{"formula": "rhombohedral V2GaC", "sg": "R3m", "xc": "DFT (r2SCAN)", "electronic density of states near the Fermi level (within about 0.4 eV) [states/eV per atom]": 0.523}
{"formula": "TaNb3O8", "sg": "Immm", "case": "(001) surface, 3.5 Å film", "xc": "DFT (PBEsol)", "specific surface energy [J m-2]": 1.38}
{"formula": "tetragonal ScGa3Al2N6", "sg": "P-4m2", "case": "neutral O_i, 48-atom cell, μi = μi(pure element)", "xc": "MACE-MPA-0 (machine-learned potential)", "E_f [eV]": -0.42}
{"formula": "hexagonal CaPd2Sn", "sg": "P6_3/mmc", "xc": "SCAN+rVV10", "theoretical bandgap [eV]": 0.00}